Simulation summary

Formula & Space group & Theory & Result & expt. \\
\hline
RbTaO2(OH)2 & Ama2, #40 & DFT (r2SCAN) & calculated smallest direct band-gap energy E_g,dir 3.75 eV & - \\
β-Mg3As2 & P-3m1 & hybrid DFT (HSE06) & calculated smallest direct band-gap energy E_g,dir 1.73 eV & Mg3As2 (cubic, Ia-3): band gap 2.6 eV \\
AuCl & I41/amd, #141 & hybrid DFT (HSE06) & calculated smallest direct band-gap energy E_g,dir 2.14 eV & - \\
FeZrSe & F-43m, #216 & hybrid DFT (HSE06) & calculated smallest direct band-gap energy E_g,dir 1.85 eV & - \\
Zn2PtO4 & P4122, #91 & hybrid DFT (HSE06) & calculated smallest direct band-gap energy E_g,dir 3.57 eV; density 8.31 g cm⁻³; formation energy with respect to competing phases -34 meV/atom & - \\
LiSbSe2 & Cm, #8 & hybrid DFT (HSE06) & calculated smallest direct band-gap energy E_g,dir 0.30 eV & - \\
Li2AuI3 & P-42m, #111 & hybrid DFT (HSE06) & calculated smallest direct band-gap energy E_g,dir 3.35 eV; calculated energy gap including spin-orbit interaction 2.94 eV & - \\
RbMgBr3 & P63/mmc, #194 & hybrid DFT (HSE06) & calculated smallest direct band-gap energy E_g,dir 5.23 eV & - \\
Tl2CaZrS4 & C2/c & hybrid DFT (HSE06) & calculated smallest direct band-gap energy E_g,dir 2.01 eV & - \\
Ga2Al2SbAs3 & Fmm2, #42 & hybrid DFT (HSE06) & calculated smallest direct band-gap energy E_g,dir 1.49 eV; calculated energy gap including spin-orbit interaction 1.22 eV & - \\
LiInSiTe4 & I-4, #82 & hybrid DFT (HSE06) & calculated smallest direct band-gap energy E_g,dir 2.59 eV & - \\
KZnSb & P63/mmc & r2SCAN+rVV10 & calculated smallest direct band-gap energy E_g,dir 1.08 eV & - \\